Simulation summary

Within LAK ΔSCF on r2SCAN geometries, the mean line of the regular Al atoms 3 to 5.5 Å from the metal in the amorphous Al2O3 in a stack of Al2O3 (amorphous) contacted on both sides by TaN(001) (remark: one small model of the interface; the stack has a lower, rebuilt form; the oxide's binding energies are probably too high) is found to have an Al 2p XPS peak position in binding energy (EF = 0, calibrated to one measured peak) of 76.30 eV.